GGA-PBE gives tetragonal GeS$_2$ in I$\bar{4}$2d, tetragonal (remark: doubtful: it includes the strain energy of another functional's geometry) a formation enthalpy of -0.31 eV/atom. Experimentally, GeS2 (phase not stated) has a formation enthalpy of -125.4 kJ/mol (298 K).
MACE-MPA-0 (machine-learned potential) gives the neutral point defect P$_\text{Al}$ (next to 4 P) in Al$_3$P$_2$As in P3m1, trigonal (24-atom supercell, referenced to the pure elements) a formation energy of 2.75 eV.